According to GFN1-xTB (tight binding), Ti3SiO8 (C2/m) (+2% biaxial strain in the (001) plane) has a strain energy per atom of 7.477 meV atom⁻¹ and a mean in-plane stress (negative in compression) of 6.650 GPa.

At the Stillinger-Weber (force field) level, Hg1 S1 Te1 Zn1 (P3m1, No. 156) (under biaxial strain of +1.5% in the (0001) plane, other dimensions fixed) shows a strain energy per atom of 5.232 meV atom⁻¹ and a mean in-plane stress (negative in compression) of 2.005 GPa.